First-principles data

Formula & Symmetry & System & Theory & Result \\
\hline
B2 RuSc & - & - & PBE & density of states within about 0.2 eV of the Fermi level 0.965 states/eV per atom; mean Fermi velocity 4.977 10⁵ m/s \\
V2TiHfN4 & P2/m & +3% biaxial strain in the (001) plane & MACE-MPA-0 (machine-learned potential) & volume 9.9 Å³/atom \\